Simulation summary

We ran RPBE//rev-vdW-DF2 on an adlayer of atomic I on Al-terminated Ni2Al3(10-11) (1.21 nm² cell) (remark: not checked against measurements) and found that its integral formation energy per adsorbate at 0.8 nm⁻², referred to gaseous I2 is -1.95 eV, its integral formation energy per adsorbate at 1.7 nm⁻², referred to gaseous I2 is -1.96 eV, its integral formation energy per adsorbate at 2.5 nm⁻², referred to gaseous I2 is -1.87 eV, its integral formation energy per adsorbate at 3.3 nm⁻², referred to gaseous I2 is -1.81 eV, its integral formation energy per adsorbate at 4.1 nm⁻², referred to gaseous I2 is -1.70 eV and its integral formation energy per adsorbate at 5.0 nm⁻², referred to gaseous I2 is -1.58 eV.